First-principles data

- La2CuAu3Al4 (P-4m2): r2SCAN L* (CIELAB colour) 75, CIELAB a* (+ red, − green) 0.00, color parameter b* -2, chroma in the CIE L*a*b* colour space 2
- BaPd2Ge3 (Cmcm): r2SCAN L* (CIELAB colour) 77, CIELAB a* (+ red, − green) 1, color parameter b* 6, chroma in the CIE L*a*b* colour space 6
- Cu2AgZn2 (C2/m, #12): r2SCAN L* (CIELAB colour) 89, CIELAB a* (+ red, − green) 6, color parameter b* 22, chroma in the CIE L*a*b* colour space 23
- CaRhGa (P4/nmm, #129): r2SCAN L* (CIELAB colour) 78, CIELAB a* (+ red, − green) -1, color parameter b* 9, chroma in the CIE L*a*b* colour space 9
- CoZnSb (F-43m): r2SCAN L* (CIELAB colour) 75, CIELAB a* (+ red, − green) 6, color parameter b* 4, chroma in the CIE L*a*b* colour space 8
- SrRh4In2Ge4 (I-42m, #121): r2SCAN L* (CIELAB colour) 78, CIELAB a* (+ red, − green) 0.00, color parameter b* 0.00, chroma in the CIE L*a*b* colour space 1
- SrIn6Ga2 (P4/mmm, #123): r2SCAN L* (CIELAB colour) 91, CIELAB a* (+ red, − green) 0.00, color parameter b* 2, chroma in the CIE L*a*b* colour space 2
- Ti3Co4Sn (P4/mmm, #123): r2SCAN L* (CIELAB colour) 79, CIELAB a* (+ red, − green) 0.00, color parameter b* 0.00, chroma in the CIE L*a*b* colour space 0.00
- ScTiRh6 (P4/mmm, #123): r2SCAN L* (CIELAB colour) 85, CIELAB a* (+ red, − green) -1, color parameter b* 7, chroma in the CIE L*a*b* colour space 7
- LaYRh2 (Amm2, #38): r2SCAN L* (CIELAB colour) 81, CIELAB a* (+ red, − green) 0.00, color parameter b* 3, chroma in the CIE L*a*b* colour space 3
- ThRhSi3 (I4mm, #107): r2SCAN L* (CIELAB colour) 78, CIELAB a* (+ red, − green) -1, color parameter b* 3, chroma in the CIE L*a*b* colour space 3
- Au2NbGa (P4/mmm, #123): r2SCAN L* (CIELAB colour) 81, CIELAB a* (+ red, − green) -1, color parameter b* 1, chroma in the CIE L*a*b* colour space 1